defect chalcopyrite mercury gallium selenide | PBEsol | heat of formation -0.49 eV per atom